Formula & Symmetry & Method & Calculated band gap [eV] \\
\hline
Ag2BiF6 & Pmn21, no. 31 & DFT-HSE06 & 0.00 \\